| compound | symmetry | method | result |
|---|---|---|---|
| NaMgRhH6 | F-43m, cubic | r²SCAN | mass density 3.30 g/cm^3; cohesive energy per atom 2.85 eV atom⁻¹ |
| LiB3 | P4_2/mmc, tetragonal | HSE06 | computed Eg (direct) 2.76 eV |
| CsCaPd2H4 | P4/mmm, tetragonal | r²SCAN | room-temperature resistivity 7.1 micro-ohm cm |
| ScNb2B6 | P6/mmm, hexagonal | PBEsol | formation energy per atom -0.90 eV atom⁻¹ |